SOGGA gives Ni5CuGa4 [P4/mmm] (-0.8% biaxial strain parallel to (001)) (remark: doubtful) an energy relative to the unstrained cell of 0.166 meV/atom. GGA-PBEsol gives Ag3AuHg2O8 [P-1] (-1% uniaxial strain along [100]) a volume of 12.8 Å³/atom. MACE-MPA-0 (machine-learned potential) gives CoCuAl [I4mm] a bulk modulus of 151 GPa. DFT-LDA predicts that C6H6IP [P21/m] has an electron effective mass of 1.37 m_e. GGA-PBEsol gives Ca2BiInS5 [Cmc21] an electron effective mass of 0.27 m_e. r2SCAN meta-GGA gives RbHg2ScTe4 [I222] (+0.75% shear strain between [010] and [100]) an electron effective mass of 0.59 m_e. rMS-RPBEl predicts that URe2 [P63/mmc] (+3% uniaxial strain along [0001]) has a density of states within about 0.4 eV of the Fermi level of 1.712 states/eV per atom. GGA-PBEsol gives BaCaGeS4 [P21/m] (uniaxially strained by -3% along [100], zero transverse strain) a hole mass (harmonic mean over directions) of 0.618 m_e, an energy relative to the unstrained cell of 5.560 meV/atom and a uniaxial stress, positive in tension of -2.299 GPa. BEEF-vdW gives LuVPO [Pmma] (+2% biaxial strain in the (100) plane) a largest spin moment on one atom of 2.208 μB. DFT-LDA predicts that Pb4S3Se [Pmm2] (remark: doubtful: it includes the strain energy of another functional's geometry) has a formation energy of -0.54 eV/atom. GGA-PBEsol gives SrMgO4 [C2] a calculated smallest direct gap of 3.405 eV. PBEsol+U predicts that CaPuO4 [R-3m] has a largest spin moment on one atom of 2.568 μB.